First-principles data

With r2SCAN, we obtain for an O atom (bonded to 2 In and 2 Zn; to 3 In and 1 Zn without the defect; 3.01 Å from the defect) at an O vacancy holding two H (charge 0; as two H on metals; the missing O was bonded to 3 In and 1 Zn; nearest metals In at 2.0 Å, In at 2.2 Å, In at 2.3 Å, Zn at 3.1 Å and Ga at 3.6 Å) in amorphous In-Ga-Zn-O (In:Ga:Zn = 2:1:1) (remark: not checked against measurements; a learned potential made the glass; with the core hole its sign may differ) an O 1s binding energy shift without final-state effects, relative to the O average in the defect-free film of 0.04 eV and an O 1s binding energy shift without final-state effects, relative to the same atom in the absence of the defect of 0.27 eV.
With r2SCAN, we obtain for an O atom (bonded to 4 In; 3.98 Å from the defect) (the higher in shift of 2 such) at an O vacancy holding one H (charge +1; as H on metal; the missing O was bonded to 3 In; nearest metals In at 2.3 Å, In at 2.7 Å, In at 2.8 Å, In at 2.8 Å and In at 3.6 Å) in In2O3 in the amorphous state (remark: not checked against measurements; a learned potential made the glass; without the cell's charged background, about 0.2 eV higher per unit of positive charge; with the core hole its sign may differ) an O 1s binding energy shift without final-state effects, relative to the O average in the defect-free film of 0.48 eV and an O 1s binding energy shift without final-state effects, relative to the same atom in the absence of the defect of 0.15 eV.
Calculations on an O atom (neighbours Ga at 1.83 Å (which has 4 O), Ga at 1.88 Å (4 O), Ga at 2.14 Å (5 O)) in amorphous In-Ga mixed oxide with a molar In-to-Ga ratio of 1:5 (defect-free quenched configuration #2) with r2SCAN (remark: not checked against measurements; a learned potential made the glass) yield an O 1s binding energy shift without final-state effects, relative to the O average in the defect-free film of 0.09 eV.
With r2SCAN, we obtain for an O atom (bonded to 1 In, 1 Ga and 2 Zn; 1.76 Å from the defect) at an O vacancy (charge +2; the missing O was bonded to 1 In, 1 Ga and 1 Zn; nearest metals Zn at 1.7 Å, In at 2.1 Å, Ga at 2.9 Å, Zn at 3.2 Å and Zn at 3.5 Å) in amorphous InGaZnO4 (cooled at 270 K/ps) (remark: not checked against measurements; a learned potential made the glass; includes a lasting rearrangement of the glass; without the cell's charged background, about 0.2 eV higher per unit of positive charge; with the core hole its sign may differ) an O 1s binding energy shift without final-state effects, relative to the O average in the defect-free film of 0.29 eV and an O 1s binding energy shift without final-state effects, relative to the same atom in the absence of the defect of 0.10 eV.
With r2SCAN, we obtain for an O atom (bonded to 2 In and 2 Zn; 3.14 Å from the defect) at interstitial H (charge -1; as a hydroxyl; nearest metals Zn at 2.5 Å, In at 2.7 Å, Ga at 2.7 Å, Ga at 2.9 Å and Ga at 3.0 Å) in amorphous In-Ga-Zn-O (In:Ga:Zn = 2:1:2) (remark: not checked against measurements; a learned potential made the glass; it may ionize in a larger cell; metals trap two of the electrons, and in HSE06 such forms are almost never as stable as charge +1; includes a lasting rearrangement of the glass; without the cell's charged background, about 0.2 eV higher per unit of positive charge; with the core hole its sign may differ) an O 1s binding energy shift without final-state effects, relative to the O average in the defect-free film of -0.29 eV and an O 1s binding energy shift without final-state effects, relative to the same atom in the absence of the defect of -0.38 eV.
Calculations on an O atom (bonded to 1 In and 2 Ga; 3.59 Å from the defect) at interstitial H (charge -1; as H on metal; nearest metals Zn at 1.7 Å, Ga at 1.7 Å, Zn at 2.9 Å, Zn at 3.0 Å and In at 3.3 Å) in amorphous In-Ga-Zn-O (In:Ga:Zn = 1:1:2) with r2SCAN (remark: not checked against measurements; a learned potential made the glass; usually not the lowest form at this charge; includes a lasting rearrangement of the glass; without the cell's charged background, about 0.2 eV higher per unit of positive charge; with the core hole its sign may differ) yield an O 1s binding energy shift without final-state effects, relative to the O average in the defect-free film of -0.73 eV and an O 1s binding energy shift without final-state effects, relative to the same atom in the absence of the defect of -0.36 eV.
Calculations on an O atom (bonded to 2 Ga and 1 Zn; 3.22 Å from the defect) at interstitial H (charge -1; as a hydroxyl; nearest metals Ga at 2.4 Å, Zn at 2.7 Å, Ga at 2.9 Å, In at 3.1 Å and In at 3.2 Å) in amorphous In-Ga-Zn-O (In:Ga:Zn = 1:3:2) with r2SCAN (remark: not checked against measurements; a learned potential made the glass; metals trap two of the electrons, and in HSE06 such forms are almost never as stable as charge +1; includes a lasting rearrangement of the glass; without the cell's charged background, about 0.2 eV higher per unit of positive charge; with the core hole its sign may differ) yield an O 1s binding energy shift without final-state effects, relative to the O average in the defect-free film of 0.06 eV and an O 1s binding energy shift without final-state effects, relative to the same atom in the absence of the defect of -0.30 eV.
With r2SCAN, we obtain for an O atom (bonded to 3 In; 2.82 Å from the defect) at an O vacancy holding two H (charge 0; as two H on metals; the missing O was bonded to 3 In; nearest metals In at 1.9 Å, In at 2.2 Å, In at 2.3 Å, Zn at 2.9 Å and Zn at 3.2 Å) in amorphous In-Ga-Zn-O (In:Ga:Zn = 4:2:3) (remark: not checked against measurements; a learned potential made the glass; with the core hole its sign may differ) an O 1s binding energy shift without final-state effects, relative to the O average in the defect-free film of -0.23 eV and an O 1s binding energy shift without final-state effects, relative to the same atom in the absence of the defect of -0.05 eV.
With r2SCAN, we obtain for an O atom (bonded to 1 In, 2 Ga and 1 Zn; 3.49 Å from the defect) at interstitial H (charge +1; as a hydroxyl; nearest metals Ga at 2.4 Å, Ga at 2.5 Å, Ga at 2.8 Å, Ga at 2.8 Å and In at 3.2 Å) in amorphous In-Ga-Zn-O (In:Ga:Zn = 2:3:1) (remark: not checked against measurements; a learned potential made the glass; without the cell's charged background, about 0.2 eV higher per unit of positive charge; with the core hole its sign may differ) an O 1s binding energy shift without final-state effects, relative to the O average in the defect-free film of 0.48 eV and an O 1s binding energy shift without final-state effects, relative to the same atom in the absence of the defect of 0.07 eV.
With r2SCAN, we obtain for an O atom (bonded to 2 Ga and 1 Zn; 3.72 Å from the defect) at an O vacancy holding two H (charge +2; as one H on metal and a hydroxyl; the missing O was bonded to 2 In, 1 Ga and 1 Zn; nearest metals Zn at 2.0 Å, Ga at 2.1 Å, In at 2.5 Å, In at 2.9 Å and Ga at 3.2 Å) in amorphous In-Ga-Zn-O (In:Ga:Zn = 1:2:1) (remark: not checked against measurements; a learned potential made the glass; without the cell's charged background, about 0.2 eV higher per unit of positive charge; with the core hole its sign may differ) an O 1s binding energy shift without final-state effects, relative to the O average in the defect-free film of 0.28 eV and an O 1s binding energy shift without final-state effects, relative to the same atom in the absence of the defect of -0.06 eV.
Calculations on an O atom (bonded to 1 In and 3 Zn; 2.47 Å from the defect) at an O vacancy (charge +2; the missing O was bonded to 1 In, 1 Ga and 2 Zn; nearest metals Zn at 2.1 Å, Zn at 2.2 Å, In at 2.4 Å, Ga at 2.5 Å and In at 3.0 Å) in amorphous In-Ga-Zn-O (In:Ga:Zn = 2:1:3) with r2SCAN (remark: not checked against measurements; a learned potential made the glass; without the cell's charged background, about 0.2 eV higher per unit of positive charge; with the core hole its sign may differ) yield an O 1s binding energy shift without final-state effects, relative to the O average in the defect-free film of 0.55 eV and an O 1s binding energy shift without final-state effects, relative to the same atom in the absence of the defect of 0.56 eV.
Calculations on an O atom (bonded to 4 Zn; 2.85 Å from the defect) at an O vacancy holding two H (charge 0; as two H on metals; the missing O was bonded to 2 Ga and 1 Zn; nearest metals Ga at 1.7 Å, Zn at 1.9 Å, Ga at 2.9 Å, Zn at 3.4 Å and Zn at 3.6 Å) in amorphous Ga-Zn mixed oxide with a molar Ga-to-Zn ratio of 1:5 with r2SCAN (remark: not checked against measurements; a learned potential made the glass; includes a lasting rearrangement of the glass; with the core hole its sign may differ) yield an O 1s binding energy shift without final-state effects, relative to the O average in the defect-free film of 0.05 eV and an O 1s binding energy shift without final-state effects, relative to the same atom in the absence of the defect of -0.01 eV.
Calculations on an O atom (bonded to 3 In; to 3 In and 1 Zn without the defect; 3.87 Å from the defect) at an O vacancy (charge +2; the missing O was bonded to 4 In; nearest metals In at 2.1 Å, In at 2.2 Å, In at 2.4 Å, In at 2.8 Å and Zn at 3.0 Å) in amorphous In-Zn oxide (In:Zn = 1:2) with r2SCAN (remark: not checked against measurements; a learned potential made the glass; includes a lasting rearrangement of the glass; without the cell's charged background, about 0.2 eV higher per unit of positive charge; with the core hole its sign may differ) yield an O 1s binding energy shift without final-state effects, relative to the O average in the defect-free film of -0.14 eV and an O 1s binding energy shift without final-state effects, relative to the same atom in the absence of the defect of -0.24 eV.
Calculations on an O atom (bonded to 4 Zn; 2.94 Å from the defect) at an O vacancy (charge +2; the missing O was bonded to 2 In and 1 Zn; nearest metals In at 2.0 Å, In at 2.1 Å, Zn at 2.8 Å, Zn at 3.3 Å and Zn at 3.5 Å) in amorphous In-Zn mixed oxide with a molar In-to-Zn ratio of 1:1 with r2SCAN (remark: not checked against measurements; a learned potential made the glass; without the cell's charged background, about 0.2 eV higher per unit of positive charge; with the core hole its sign may differ) yield an O 1s binding energy shift without final-state effects, relative to the O average in the defect-free film of 0.49 eV and an O 1s binding energy shift without final-state effects, relative to the same atom in the absence of the defect of 0.11 eV.
Calculations on an O atom (bonded to 3 In; to 3 In and 1 Ga without the defect; 3.84 Å from the defect) at an O vacancy (charge +2; the missing O was bonded to 3 In; nearest metals In at 1.9 Å, In at 2.3 Å, In at 2.4 Å, In at 3.1 Å and Ga at 3.2 Å) in amorphous In-Ga mixed oxide with a molar In-to-Ga ratio of 1:1 with r2SCAN (remark: not checked against measurements; a learned potential made the glass; without the cell's charged background, about 0.2 eV higher per unit of positive charge; with the core hole its sign may differ) yield an O 1s binding energy shift without final-state effects, relative to the O average in the defect-free film of -0.05 eV and an O 1s binding energy shift without final-state effects, relative to the same atom in the absence of the defect of -0.10 eV.
With r2SCAN, we obtain for an O atom (bonded to 2 In, 1 Ga and 1 Zn; 2.53 Å from the defect) at an O vacancy holding one H (charge +1; as H on metal; the missing O was bonded to 3 In and 1 Ga; nearest metals In at 2.2 Å, In at 2.2 Å, In at 2.3 Å, Ga at 2.4 Å and In at 3.1 Å) in amorphous In-Ga-Zn-O (In:Ga:Zn = 4:1:1) (remark: not checked against measurements; a learned potential made the glass; without the cell's charged background, about 0.2 eV higher per unit of positive charge; with the core hole its sign may differ) an O 1s binding energy shift without final-state effects, relative to the O average in the defect-free film of 0.10 eV and an O 1s binding energy shift without final-state effects, relative to the same atom in the absence of the defect of 0.28 eV.
With r2SCAN, we obtain for an O atom (bonded to 2 In, 1 Ga and 1 Zn; 3.55 Å from the defect) at an O vacancy (charge +2; the missing O was bonded to 2 In and 2 Zn; nearest metals Zn at 2.2 Å, Zn at 2.7 Å, In at 2.9 Å, Ga at 3.1 Å and Ga at 3.1 Å) in amorphous In-Ga-Zn-O (In:Ga:Zn = 3:1:1) (remark: not checked against measurements; a learned potential made the glass; without the cell's charged background, about 0.2 eV higher per unit of positive charge; with the core hole its sign may differ) an O 1s binding energy shift without final-state effects, relative to the O average in the defect-free film of 0.52 eV and an O 1s binding energy shift without final-state effects, relative to the same atom in the absence of the defect of 0.32 eV.
Calculations on an O atom (bonded to 4 In; 3.29 Å from the defect) at an O vacancy holding two H (charge +2; as one H on metal and a hydroxyl; the missing O was bonded to 3 In; nearest metals In at 1.8 Å, In at 2.2 Å, In at 2.3 Å, In at 3.7 Å and In at 3.7 Å) in amorphous In-Ga mixed oxide with a molar In-to-Ga ratio of 3:1 with r2SCAN (remark: not checked against measurements; a learned potential made the glass; without the cell's charged background, about 0.2 eV higher per unit of positive charge; with the core hole its sign may differ) yield an O 1s binding energy shift without final-state effects, relative to the O average in the defect-free film of -0.01 eV and an O 1s binding energy shift without final-state effects, relative to the same atom in the absence of the defect of 0.21 eV.
With r2SCAN, we obtain for an O atom (bonded to 2 In and 1 Zn; 3.02 Å from the defect) at an O vacancy holding two H (charge 0; as two H on metals; the missing O was bonded to 4 In; nearest metals In at 2.1 Å, In at 2.2 Å, In at 2.7 Å, In at 3.0 Å and In at 3.5 Å) in amorphous In-Zn mixed oxide with a molar In-to-Zn ratio of 2:1 (remark: not checked against measurements; a learned potential made the glass; the structure isn't a minimum in HSE06; with the core hole its sign may differ) an O 1s binding energy shift without final-state effects, relative to the O average in the defect-free film of -0.16 eV and an O 1s binding energy shift without final-state effects, relative to the same atom in the absence of the defect of 0.31 eV.
With r2SCAN, we obtain for an O atom (bonded to 3 Ga; 3.89 Å from the defect) at an O vacancy holding two H (charge +2; as one H on metal and a hydroxyl; the missing O was bonded to 3 Ga; nearest metals Ga at 1.8 Å, Ga at 1.8 Å, Ga at 2.6 Å, Ga at 3.1 Å and Ga at 3.5 Å) in Ga2O3 in the amorphous state (remark: not checked against measurements; a learned potential made the glass; without the cell's charged background, about 0.2 eV higher per unit of positive charge; with the core hole its sign may differ) an O 1s binding energy shift without final-state effects, relative to the O average in the defect-free film of -0.51 eV and an O 1s binding energy shift without final-state effects, relative to the same atom in the absence of the defect of 0.12 eV.
Calculations on an O atom (bonded to 2 In and 2 Zn; 3.90 Å from the defect) (the higher in shift of 2 such) at an O vacancy holding one H (charge -1; as H on metal; the missing O was bonded to 1 In and 3 Zn; nearest metals In at 1.4 Å, Zn at 1.8 Å, Zn at 2.1 Å, Zn at 2.7 Å and Zn at 3.3 Å) in amorphous In-Zn mixed oxide with a molar In-to-Zn ratio of 1:3 with r2SCAN (remark: not checked against measurements; a learned potential made the glass; it may ionize in a larger cell; metals trap two of the electrons, and in HSE06 such forms are almost never as stable as charge +1; without the cell's charged background, about 0.2 eV higher per unit of positive charge; with the core hole its sign may differ) yield an O 1s binding energy shift without final-state effects, relative to the O average in the defect-free film of 0.16 eV and an O 1s binding energy shift without final-state effects, relative to the same atom in the absence of the defect of 0.00 eV.
With r2SCAN, we obtain for an O atom (bonded to 3 In; 2.51 Å from the defect) (the higher in shift of 2 such) at an O vacancy holding two H (charge 0; as two H on metals; the missing O was bonded to 3 In; nearest metals In at 1.7 Å, In at 2.3 Å, In at 2.3 Å, In at 3.1 Å and In at 3.6 Å) in amorphous In-Ga-Zn-O (In:Ga:Zn = 10:1:1) (remark: not checked against measurements; a learned potential made the glass; with the core hole its sign may differ) an O 1s binding energy shift without final-state effects, relative to the O average in the defect-free film of -0.02 eV and an O 1s binding energy shift without final-state effects, relative to the same atom in the absence of the defect of -0.28 eV.
With r2SCAN, we obtain for an O atom (bonded to 2 Ga and 2 Zn; 3.51 Å from the defect) at an O vacancy holding one H (charge -1; as H on metal; the missing O was bonded to 2 Ga and 2 Zn; nearest metals Ga at 1.1 Å, Ga at 1.7 Å, Zn at 2.5 Å, Ga at 3.2 Å and Zn at 3.4 Å) in amorphous Ga-Zn mixed oxide with a molar Ga-to-Zn ratio of 2:1 (remark: not checked against measurements; a learned potential made the glass; metals trap two of the electrons, and in HSE06 such forms are almost never as stable as charge +1; includes a lasting rearrangement of the glass; without the cell's charged background, about 0.2 eV higher per unit of positive charge; with the core hole its sign may differ) an O 1s binding energy shift without final-state effects, relative to the O average in the defect-free film of -0.08 eV and an O 1s binding energy shift without final-state effects, relative to the same atom in the absence of the defect of -0.25 eV.
Calculations on an O atom (bonded to 1 In, 1 Ga and 1 Zn; 2.86 Å from the defect) at an O vacancy (charge 0; the missing O was bonded to 3 Ga; nearest metals Ga at 1.4 Å, Ga at 1.6 Å, Ga at 2.1 Å, Ga at 2.8 Å and Ga at 3.4 Å) in amorphous In-Ga-Zn-O (In:Ga:Zn = 1:4:1) with r2SCAN (remark: not checked against measurements; a learned potential made the glass; with the core hole its sign may differ) yield an O 1s binding energy shift without final-state effects, relative to the O average in the defect-free film of -0.74 eV and an O 1s binding energy shift without final-state effects, relative to the same atom in the absence of the defect of -0.29 eV.
With r2SCAN, we obtain for an O atom (bonded to 4 Zn; 3.22 Å from the defect) at an O vacancy (charge +2; the missing O was bonded to 1 In and 2 Zn; nearest metals Zn at 2.2 Å, In at 2.6 Å, Zn at 2.9 Å, Zn at 3.2 Å and In at 3.2 Å) in amorphous In-Ga-Zn-O (In:Ga:Zn = 3:1:2) (remark: not checked against measurements; a learned potential made the glass; without the cell's charged background, about 0.2 eV higher per unit of positive charge; with the core hole its sign may differ) an O 1s binding energy shift without final-state effects, relative to the O average in the defect-free film of 0.26 eV and an O 1s binding energy shift without final-state effects, relative to the same atom in the absence of the defect of 0.36 eV.
Calculations on an O atom (bonded to 1 In and 2 Ga; 3.50 Å from the defect) at interstitial H (charge -1; as H on metal; nearest metals Ga at 1.7 Å, Zn at 1.7 Å, In at 3.0 Å, Ga at 3.0 Å and In at 3.2 Å) in amorphous In-Ga-Zn-O (In:Ga:Zn = 2:2:1) with r2SCAN (remark: not checked against measurements; a learned potential made the glass; usually not the lowest form at this charge; includes a lasting rearrangement of the glass; without the cell's charged background, about 0.2 eV higher per unit of positive charge; with the core hole its sign may differ) yield an O 1s binding energy shift without final-state effects, relative to the O average in the defect-free film of -0.21 eV and an O 1s binding energy shift without final-state effects, relative to the same atom in the absence of the defect of 0.16 eV.
With r2SCAN, we obtain for an O atom (bonded to 2 In, 1 Ga and 1 Zn; 3.46 Å from the defect) at an O vacancy (charge 0; the missing O was bonded to 3 In; nearest metals In at 1.3 Å, In at 2.2 Å, In at 3.0 Å, Zn at 3.3 Å and In at 3.3 Å) in amorphous In-Ga-Zn-O (In:Ga:Zn = 5:1:6) (remark: not checked against measurements; a learned potential made the glass; includes a lasting rearrangement of the glass; with the core hole its sign may differ) an O 1s binding energy shift without final-state effects, relative to the O average in the defect-free film of 0.41 eV and an O 1s binding energy shift without final-state effects, relative to the same atom in the absence of the defect of 0.04 eV.
Calculations on an O atom (bonded to 1 Ga and 3 Zn; 2.84 Å from the defect) at interstitial H (charge -1; as H on metal; nearest metals Ga at 1.6 Å, Ga at 2.3 Å, Zn at 2.6 Å, Zn at 3.1 Å and Zn at 3.3 Å) in amorphous In-Ga-Zn oxide (In:Ga:Zn = 1:3:6) with r2SCAN (remark: not checked against measurements; a learned potential made the glass; usually not the lowest form at this charge; without the cell's charged background, about 0.2 eV higher per unit of positive charge; with the core hole its sign may differ) yield an O 1s binding energy shift without final-state effects, relative to the O average in the defect-free film of -0.52 eV and an O 1s binding energy shift without final-state effects, relative to the same atom in the absence of the defect of -0.09 eV.